Task: estimate the r²SCAN+U result for tetragonal chromium rhodium oxide (CrRhO₄) (I4₁md, No. 109).
Answer: mean Bader basin volume V_Bader of Cr 7.0 Å3, mean Bader basin volume V_Bader of Rh 10.5 Å3 and mean Bader basin volume V_Bader of O 10.6 Å3